Compound	Case	Method	Remark	Result
Sn impurity at the coincidence interface of (111)-oriented Cu and (110)-oriented W	one solute atom per 1.11 nm², matched at 10:8 surface cells, rotated by 5.3°, W strained by -0.3% and -2.3%	RPBE	not checked against measurements; an idealized interface, with no sites tried inside the W	segregation energy from a substitutional site in bulk Cu (negative if bound) (most stable site) -0.35 eV
the gas-phase ligand exchange InF3 + Si(CH3)3(N(CH3)2) → In(N(CH3)2)F2 + SiF(CH3)3	-	CCSD(T)//ωB97X-D3(BJ)	not checked against measurements	reaction enthalpy at 298 K -76.1 kJ/mol
adsorbate-free Ru (0001) facet	Cl atom (bonded to 3 Ru of the surface) of the adsorbed product of the step TaCl5 → TaCl4* + Cl*, coverage 0.99 per nm²	PBEsol ΔSCF on r²SCAN+rVV10 geometries	not checked against measurements; the product may have lower forms	core-level Cl 2p3/2 binding-energy shift (relative to Cl bonded to Ta in gaseous TaCl5, a mean over 5 such atoms, after adding the adsorbate-free surface's work function) -1.82 eV
additional molybdenum atom in the amorphous GeSe matrix	charge +3, Fermi level at mid-gap, mean over cells' lowest sites	PBEsol on r²SCAN geometries	not checked against measurements; a learned potential made the glass	solution energy (against bulk Mo) 1.11 eV; solution energy (against a free Mo atom) -6.01 eV